Simulation summary

compound  symmetry  theory  remark  DOS within ~0.4 eV of E_F [states/eV per atom]
BaNbS3  No. 194  vdW-DF  doubtful  0.300